First-principles data

With RPBE, we obtain for Zr-doped Σ7 (321)[-111] symmetric tilt grain boundary in fcc Cu (Γ = 1/0.96 atoms/nm²) (remark: the same calculation in r2SCAN missed its lab check) a minimum segregation energy over all sites, relative to a substitutional site in bulk Cu (negative if bound) of -1.03 eV.